Computed values

Q: What does HSE06 give for vacant Ga site near the interface of pseudomorphic Al₀.₅Ga₀.₅N on GaN(0001) (3.6 Å into GaN from interface 1, Ga-face GaN (0001) / Al₀.₅Ga₀.₅N, 4-fold N coordination) (remark: one site in one model; a metastable level; the defect moves or rebonds away from this site; a broken-symmetry spin state; this method missed its lab check; includes rebonding)?
A: The vertical level above valence band of GaN (charge +2 to +1) is 2.00 eV, the relaxation energy after the vertical transition (charge +2 to +1) is 1.06 eV and the mass-weighted displacement ΔQ between the charge states (+2/+1) is 12.0 amu^½ Å.

Q: What does HSE06 give for N_O near the interface of the SiO₂-capped polar faces of GaN (interface 1 between GaN (Ga face, (0001)) and amorphous SiO₂, 1.3 Å into the SiO₂, mixed site with 1 Ga and 1 Si neighbours) (remark: one site in one model; this method missed its lab check; includes rebonding)?
A: The vertical level above valence band of GaN (charge 0 to -1) is 3.63 eV, the relaxation energy after the vertical transition (charge 0 to -1) is 1.58 eV, the vertical level above valence band of GaN (charge -1 to 0) is 0.93 eV, the relaxation energy after the vertical transition (charge -1 to 0) is 1.12 eV and the mass-weighted displacement ΔQ between the charge states (0/-1) is 12.6 amu^½ Å.

Task: estimate the HSE06 result for oxygen vacancy near the interface of (0001)-oriented GaN with Al₂SiO₅ (4.0 Å into a-Al₂SiO₅, interface 1 = Ga-face (0001) GaN in contact with Al₂SiO₅, site bonded to 2 Al + 1 Si) (remark: one site in one model; a metastable level; a nearby site is lower; a lower state of another sort isn't counted; includes a wider rearrangement of the stack; this method missed its lab check; includes rebonding).
Answer: vertical level above valence band of GaN (charge 0 to +1) 0.22 eV, relaxation energy after the vertical transition (charge 0 to +1) 1.92 eV and mass-weighted displacement ΔQ between the charge states (+1/0) 16.2 amu^½ Å